{"compound": "lanthanum nickel manganite (La2NiMnO6)", "space_group": "Fm-3m, No. 225", "method": "hybrid DFT (HSE06)", "nearest-neighbor exchange coupling J_1 (HSE06, positive = antiferromagnetic) [meV]": -18.88}
{"compound": "Eu2MgH6", "space_group": "P-3m1, No. 164", "method": "DFT (r2SCAN)", "net magnetic moment μ [μB/atom]": 1.56}
{"compound": "olivine lithium iron phosphate", "system": "cutoff: 4.4, rate: 1, voltage: 3.38, barrier: 0.33", "method": "PyBaMM", "discharge energy per unit cathode mass in the cell simulation [Wh/kg]": 566, "discharge capacity Q_dis per gram of cathode (cell simulation) [mAh/g]": 169, "average discharge voltage V_avg of the modeled cell [V]": 3.36}
{"compound": "white tin (tin)", "system": "mu star: 0.09", "method": "isotropic Eliashberg theory in PBEsol with spin-orbit coupling", "superconducting temperature by isotropic Eliashberg theory with spin-orbit coupling [K]": 4.1, "superconducting gap with spin-orbit coupling [meV]": 0.670}
{"compound": "KPdF3", "space_group": "R-3c", "method": "DFT (r2SCAN)", "mass density [g/cc]": 4.41, "energy relative to competing phases [meV per atom]": -25, "cohesive energy per atom [eV atom⁻¹]": 3.64, "experiment": "KPdF3 (orthorhombic, GdFeO3 type, Pnma): density 4.4 g/cm³ (calculated from X-ray cell)"}
{"compound": "KNa2Bi", "space_group": "Fm-3m, No. 225", "method": "r2SCAN+rVV10", "net magnetic moment μ [μB/atom]": 0.00}
{"compound": "ordered In0.75Ga0.25P", "space_group": "P-43m, No. 215", "system": "thickness: 1500, lifetime: 10", "method": "DEVSIM", "tandem device efficiency η [%]": 33.8, "short-circuit photocurrent density of the top junction [mA/cm²]": 22.8, "J_sc,Si [mA/cm²]": 19.9, "top-junction V_OC [V]": 1.17}
{"compound": "ordered Ga0.25Al0.75N", "space_group": "I-42m, No. 121", "method": "DFT (r2SCAN)", "net magnetic moment μ [μB/atom]": 0.00}
{"compound": "CaLaNiFeO6", "space_group": "Pc", "method": "DFT (r2SCAN)", "highest magnetic moment on any atom [μ_B]": 2.76, "J_s [T]": 0.53, "energy by which FM order is favored over the best competing order [meV per magnetic atom]": 13.3}
{"compound": "In2GaP3", "space_group": "Imm2, No. 44", "method": "DFT (r2SCAN)", "mean atomic volume [Å³/atom]": 23.8}
{"compound": "zinc oxide (ZnO)", "method": "DFT (r2SCAN)", "electronic contribution to the dielectric constant from r2SCAN": 4.37, "experiment": "electronic permittivity 3.7"}
{"compound": "indium arsenide (InAs)", "method": "an eight-band fit to HSE06 with spin-orbit coupling", "effective Kane energy in the fit to HSE06's bands [eV]": 17.60, "mass of the lowest empty band at Γ in the fit to HSE06's bands [m₀]": 0.021, "heavy holes' mass along [100] in the fit to HSE06's bands [m₀]": 0.36}
{"compound": "RbNa2Bi", "space_group": "Fm-3m, No. 225", "method": "r2SCAN+rVV10", "calculated bandgap energy [eV]": 0.57}
{"compound": "perovskite strontium molybdate(IV)", "space_group": "Pm-3m, No. 221", "method": "DFT (r2SCAN)", "mean atomic volume [Å³/atom]": 12.7}
{"compound": "SrLaNiFeO6", "space_group": "R3", "method": "hybrid DFT (HSE06)", "E_g (HSE06) [eV]": 0.12}
{"compound": "NaMoO3", "space_group": "Pm-3m", "method": "DFT (r2SCAN)", "net transport spin polarization along the majority-spin direction [%]": 5}
{"compound": "ordered GaAs0.75P0.25", "space_group": "P-43m, No. 215", "system": "gap: own, wavelength: 589, thickness: 500", "method": "PBE with spin-orbit coupling", "calculated E_g^dir − E_g (with SOC) [eV]": 0.00, "calculated absorption onset relative to the band gap with spin–orbit coupling [eV]": 0.09, "spread of the absorption onset energy E_onset between polarisations (with SOC) [eV]": 0.00, "optical absorption coefficient at 589 nm including spin-orbit coupling [per μm]": 5.37, "maximum theoretical photovoltaic efficiency of a 500 nm thick absorber layer including spin-orbit coupling [%]": 29.5, "index of refraction at λ = 589 nm with spin–orbit interaction": 3.98}
{"compound": "gallium phosphide (GaP)", "method": "DD-r2SCANH with spin-orbit coupling", "energy by which the lowest direct gap exceeds the band gap with the DD-r2SCANH functional [eV]": 0.58}
{"compound": "LiMnSiO4", "space_group": "Imma, No. 74", "method": "DFT (r2SCAN)", "mean atomic volume [Å³/atom]": 9.1}
{"compound": "cubic SrVO3", "method": "DFT (PBEsol)", "frontier d-band width W [eV]": 2.54, "largest transfer integral within the frontier d-band manifold [eV]": 0.266, "energy spread of the frontier d-orbital levels [eV]": 0.00, "Hubbard parameter U of the frontier d bands in the constrained random-phase approximation [eV]": 3.3, "cRPA Hund's coupling J for the frontier d bands [eV]": 0.41, "U/W (cRPA, frontier d bands)": 1.29}
{"compound": "Zn3BeTe4", "space_group": "P-43m, No. 215", "method": "DFT (r2SCAN)", "p-type dopability limit above the valence band edge [eV]": -0.64, "n-type pinning energy below the CBM [eV]": 0.99}
{"compound": "wurtzite zinc selenide", "space_group": "P63mc, No. 186", "method": "DD-RSH-CAM with spin-orbit coupling", "offset of the lowest direct gap above the band gap calculated with DD-RSH-CAM [eV]": 0.00, "inverse range of the dielectric screening [Å⁻¹]": 1.22}
{"compound": "perovskite potassium nickel trifluoride", "method": "DFT (PBEsol)", "frontier d-band width W [eV]": 2.39, "largest transfer integral within the frontier d-band manifold [eV]": 0.333, "energy spread of the frontier d-orbital levels [eV]": 0.82, "Hubbard parameter U of the frontier d bands in the constrained random-phase approximation [eV]": 8.3, "cRPA Hund's coupling J for the frontier d bands [eV]": 0.65, "U/W (cRPA, frontier d bands)": 3.48}
{"compound": "rock-salt europium monoxide", "method": "DFT (r2SCAN)", "ΔH_f [eV atom⁻¹]": -3.03, "experiment": "formation enthalpy -587.4 kJ/mol (rock-salt, 298 K)"}
{"compound": "tetragonal BaTiO3", "space_group": "P4mm", "method": "DFT (r2SCAN)", "mass density [g/cc]": 5.97, "energy relative to competing phases [meV per atom]": -39, "cohesive energy per atom [eV atom⁻¹]": 6.46, "experiment": "density 5.9 g/cm³ (single crystal, given as specific gravity)"}
{"compound": "POCl2F", "space_group": "C2/m", "method": "r2SCAN+rVV10", "ΔH_f [eV atom⁻¹]": -1.71}
{"compound": "ordered Mg0.75Zn0.25O", "space_group": "I4/mmm, No. 139", "method": "DFT (r2SCAN)", "mass density [g/cc]": 4.46, "energy relative to competing phases [meV per atom]": 22, "cohesive energy per atom [eV atom⁻¹]": 4.86}
{"compound": "cubic perovskite RbPdF3", "method": "DFT (r2SCAN)", "mass density [g/cc]": 5.20, "energy relative to competing phases [meV per atom]": -36, "cohesive energy per atom [eV atom⁻¹]": 3.64, "experiment": "density 5.2 g/cm³ (cubic perovskite, single crystal, X-ray)"}
{"compound": "BeTe", "space_group": "F-43m", "method": "DFT (r2SCAN)", "mass density [g/cc]": 5.01, "energy relative to competing phases [meV per atom]": -465, "cohesive energy per atom [eV atom⁻¹]": 3.50, "experiment": "density 5.09 g/cm³ (zincblende, calculated density), cohesive energy 661 kJ/mol (heats of formation)"}
{"compound": "hexagonal zinc sulfide", "method": "DFT (r2SCAN)", "mass density [g/cc]": 4.13, "energy relative to competing phases [meV per atom]": -597, "cohesive energy per atom [eV atom⁻¹]": 3.19, "experiment": "density 4.09 g/cm³ (wurtzite 2H, X-ray density); ZnS (β, F-43m): cohesive energy 3.17 eV per atom (298 K)"}
{"compound": "face-centered cubic lead", "system": "mu star: 0.09", "method": "anisotropic Eliashberg theory in PBEsol", "superconducting critical temperature T_c (anisotropic Migdal–Eliashberg) [K]": 5.7, "experiment": "superconducting temperature 7.19 K (bulk)"}
{"compound": "rubidium niobate (RbNbO3)", "space_group": "P4mm, No. 99", "method": "DFT (r2SCAN)", "mass density [g/cc]": 4.64, "energy relative to competing phases [meV per atom]": 19, "cohesive energy per atom [eV atom⁻¹]": 5.85}